formula; space group; functional; result
FePdAgIn; F-43m; r2SCAN meta-GGA; calculated energy band gap 0.0 eV
HfNb3O8; C2/m; DFT (PBE); near-Fermi-level density of states (DOS, window half-width ≈ 0.4 eV) 0.552 states/eV per atom